Simulation summary

1. Ac3Cu4Si4 (space group I4/mmm), (001) surface: r²SCAN surface formation energy 0.41 J m-2
2. Ir7Pd3 (space group P-6m2), (0001) surface: r²SCAN surface formation energy 1.48 J m-2
3. Zr4Pt13Au3 (space group #12), (001) slab: r²SCAN surface formation energy 0.95 J m-2
4. Cu3In5Sb2S6 (space group I-43m), (110) surface: r²SCAN (remark: perhaps lowered by a distortion) surface formation energy 0.48 J m-2
5. CdTe3 (space group #164), (11-23) slab: r²SCAN+rVV10 (remark: perhaps lowered by a distortion) surface formation energy 0.07 J m-2
6. Sc2Zr2Tl4C3 (space group #164), (0001) slab: r²SCAN surface formation energy 0.22 J m-2
7. Mg2InPN4 (space group I-42m), (102) surface: r²SCAN+rVV10 surface formation energy 2.04 J m-2
8. NiZnSi (space group #216), (210) slab, spin-paired calculation: r²SCAN surface formation energy 1.29 J m-2
9. Hf2Ru5Ga2 (space group #156), (10-10) slab: r²SCAN surface formation energy 2.44 J m-2
10. MgGaCrO4 (space group #74), (103) slab: r²SCAN surface formation energy 1.86 J m-2
11. Ba6IrGa2 (space group #189), (10-10) slab: r²SCAN surface formation energy 0.36 J m-2
12. C54 titanium digermanide (space group #70), (311) slab: r²SCAN+rVV10 surface formation energy 1.57 J m-2
13. PbCdBr4 (space group #19), (110) slab: r²SCAN+rVV10 surface formation energy 0.23 J m-2
14. CdS (cadmium(II) sulfide) (space group #194), (11-23) slab: r²SCAN+rVV10 surface formation energy 0.85 J m-2
15. MgZnPtO4 (space group #74), (001) slab: r²SCAN surface formation energy 1.53 J m-2
16. TaW4Pt7 (space group C2), (001) surface: r²SCAN surface formation energy 2.08 J m-2
17. ThOsAlH2 (space group #194), (11-24) slab: r²SCAN surface formation energy 1.35 J m-2
18. ordered In0.8Ga0.2As (space group #82), (211) slab: r²SCAN+rVV10 surface formation energy 0.87 J m-2
19. K2PdAs2S5 (space group #63), (110) slab: r²SCAN surface formation energy 0.13 J m-2
20. half-Heusler TiNiSb, (331) slab: r²SCAN surface formation energy 1.23 J m-2
21. KB4CN3 (space group P63/mmc), (0001) surface: r²SCAN surface formation energy 0.36 J m-2
22. Cs2KYH6 (space group #166), (10-14) slab: r²SCAN surface formation energy 0.24 J m-2
23. LaBi10AuTa4O28 (space group #1), (110) slab: r²SCAN (remark: perhaps lowered by a distortion) surface formation energy 0.67 J m-2
24. Cs3W2Si2N8 (space group #25), (101) slab: r²SCAN (remark: perhaps lowered by a distortion) surface formation energy 0.98 J m-2